| formula | space group | method | volume [Å³ per atom] |
|---|---|---|---|
| Si2As2Se7 | Imm2 | HSEsol | 32.7 |